DFT results

initially bare 4H-SiC(11-20), after adsorbing 3.7 S per nm², 1.07 nm² cell; r2SCAN+rVV10; mean Bader charge before the modification (surface Si bonded to 1 S of the added atoms): 2.75 e; mean Bader charge after the modification (surface Si bonded to 1 S of the added atoms): 2.65 e; mean length of the intact back bonds to C before the modification (surface Si bonded to 1 S of the added atoms): 1.794 Å; mean length of the intact back bonds to C after the modification (surface Si bonded to 1 S of the added atoms): 1.888 Å
bare buckled-dimer Ge(100)-p(2×2) surface, band of the N-C stretch of CH3 bonded to N (mixed with the rock of CH3 bonded to N; N-C stretch of CH2 bonded to C and N; the 2nd highest in wavenumber of 3 such; one mode per cell) at the reacting site after the step Hf(NEtMe)4 → Hf(NEtMe)3* + NEtMe*, supercell cross-section 1.3 nm²; rev-vdW-DF2 (remark: not checked against measurements; the product may have lower forms); infrared intensity (per cell, field normal to the surface): 0.0 km/mol
osmium (Os) (space group P6_3/mmc), C–vacancy complex, C coordinated by 5 Os, vacancy formation energy included, C from CH4 releasing H2; r2SCAN meta-GGA (remark: not checked against measurements); solution energy (without zero-point energy): 6.02 eV; solution energy (with zero-point energy): 5.46 eV
amorphous InGaZnO_x (In/Ga/Zn molar ratio 1/2/1), Ga atom (bonded to 5 O at 1.88 to 2.00 Å), melt-quench model no. 7, without defects; r2SCAN with semicore states (remark: such values missed their lab check; a learned potential made the glass); quadrupole coupling C_Q of ⁷¹Ga: -10.4 MHz
bare, unpassivated (110) GaAs, Mg atom (bonded to 7 C, and to As of the surface) of intact adsorbed MgCp2, θ = 0.74 nm⁻²; r2SCAN on r2SCAN+rVV10 geometries (remark: partly dissociated, with a bond stretched by over 18%); Bader charge of Mg (ground state): 1.62 e; Bader charge of Mg (with the core hole, counting its charge): 1.83 e; adsorbate's gain of Bader electrons with the core hole (which overstates the charge transfer): 0.42
w-aluminum nitride, C-C pair (CN–CN), charge +4, Cs symmetry, atom: the other of the defect's two C, with 1 C and 3 Al as neighbours; r2SCAN meta-GGA; on-site force constant (stiffest axis, with all other atoms held): 77.0 eV/Å²; on-site force constant (middle axis, with all other atoms held): 8.62 eV/Å²; on-site force constant (softest axis, with all other atoms held): 7.78 eV/Å²
gas-phase ligand exchange between Mo(N(CH3)2)4 and SiH2Cl2 yielding Mo(N(CH3)2)3(SiHCl2) and HN(CH3)2; PBE0-D3(BJ)//ωB97X-D3(BJ) (remark: not checked against measurements; part of the path wasn't followed, so the barrier may be higher); transition-state enthalpy at 298 K (relative to the separated reactants, singlet path, step 2 of 2): 82.1 kJ/mol
initially bare Si(111), with adatoms and rest atoms (2×2), then modified (added H: 1.3 per nm²), recoil ejection of SiH from the surface, surface-normal impulse toward the vacuum on all of SiH, linked to the slab by 3 Si–Si bonds, its Si located 1.49 Å below the uppermost atom, 1.54 nm² cell at 0 K; r2SCAN molecular dynamics (remark: not checked against measurements); outward kinetic energy left to the SiH once it has escaped (estimated after a recoil of 9.114 eV): 0.25 eV; outward kinetic energy left to the SiH once it has escaped (estimated after a recoil of 10.06 eV): 1.53 eV
gallium zinc oxide (amorphous, 2 Ga per 1 Zn), O atom (neighbours Ga at 1.83 Å (which has 4 O), Ga at 1.93 Å (4 O), Ga at 2.11 Å (5 O); 1.51 Å from the defect) at an O vacancy (charge +2; the missing O was bonded to 3 Ga; nearest metals Ga at 1.9 Å, Ga at 1.9 Å, Ga at 2.1 Å, Ga at 3.2 Å and Zn at 3.5 Å), 1 eV broadening, energies calibrated against the measured ZnO peak; r2SCAN with half a core hole (remark: such values missed their lab check; a learned potential made the glass; includes a lasting rearrangement of the glass); onset of the O K-edge absorption (where the cross-section reaches 0.25 Mb): 532.52 eV; centroid of the O K-edge absorption (over 528 to 548 eV): 538.72 eV; peak energy of the O K-edge absorption (1st of 2 peaks): 534.7 eV; peak energy of the O K-edge absorption (2nd of 2 peaks): 540.6 eV
hydroxylated monoclinic HfO2(-111) with terminal and bridging OH densities of 2.3 and 2.3 nm⁻² respectively, band of the Hf-O stretch of O bonded to Hf and Mo (mixed with the antisymmetric Hf-O stretch of O bonded to three Hf and Mo; Mo-O stretch of O bonded to three Hf and Mo; one mode per cell) at the reacting site after the step O-H* + MoO2Cl2 → O-MoO2Cl* + HCl, supercell cross-section 1.3 nm²; GGA-PBEsol (remark: such values missed their lab check in r2SCAN+rVV10; the product may have lower forms); harmonic wavenumber: 494 cm-1
magnesium aluminate spinel, Ti-on-Mg substitution (TiMg); r2SCAN with HSE06 band edges (remark: this method missed its lab check on levels); zero phonon line (hole capture at charge +1): 3.92 eV; relaxation energy (hole capture at charge +1): 1.37 eV; mean phonon energy (hole capture at charge +1): 85 meV; lower bound on the Huang Rhys factor (hole capture at charge +1): 16.2; classical barrier to nonradiative capture (hole capture at charge +1): 1.18 eV; emission width at 300 K (hole capture at charge +1): 0.83 eV
gas-phase ligand exchange SnCl2 + Si(CH3)3(N(CH3)2) → Sn(N(CH3)2)Cl + SiCl(CH3)3; transition-state theory with Eckart tunneling on r2SCAN-D4//ωB97X-D3(BJ) (remark: not checked against measurements); log10 of the rate constant in cm³ molecule⁻¹ s⁻¹ (100 °C, high-pressure limit): -24.3; log10 of the rate constant in cm³ molecule⁻¹ s⁻¹ (200 °C, high-pressure limit): -22.7; log10 of the rate constant in cm³ molecule⁻¹ s⁻¹ (300 °C, high-pressure limit): -21.6; log10 of the rate constant in cm³ molecule⁻¹ s⁻¹ (400 °C, high-pressure limit): -20.8